Simulation summary

crystal, symmetry, system, functional, remark, formation enthalpy [eV]
Na2AgSbBr6, R3, "neutral Na self-interstitial, 30-atom supercell, referenced to the pure elements", AM05, doubtful: it includes the strain energy of another functional's geometry, -0.8
ZrPtIn5, P4/mmm, "neutral In monovacancy (11-fold site), 28-atom supercell, referenced to the pure elements", HSE, doubtful: it includes the strain energy of another functional's geometry, 0.2
CoPt3Ni2, C2/m, "neutral Ni monovacancy (site 3 of 3), 36-atom supercell, referenced to the pure elements", SevenNet-0 (machine-learned potential), -, 1.0
CaAg2Ga2, P4/nmm, "neutral Ga monovacancy (4-fold site), 30-atom supercell, referenced to the pure elements", HSE, doubtful: it includes the strain energy of another functional's geometry, 0.8
AgBiW2O8, C2/m, "neutral H interstitial, 24-atom supercell, referenced to the pure elements", GGA-PBEsol, -, 0.5
CsSbCl6, R-3, "neutral Cs vacancy, 32-atom cell, from the pure elements", GGA-PBEsol, -, 5.7
LiAg3I4, I-42m, "neutral Li-on-Ag antisite defect (site 1 of 2), 32-atom supercell, referenced to the pure elements", PET-MAD-S 1.6 (machine-learned potential), -, -2.2
Sc4PdNi2Cu, R-3m, "neutral Pd vacancy, 32-atom cell, from the pure elements", PET-OMat-S (machine-learned potential), -, 2.1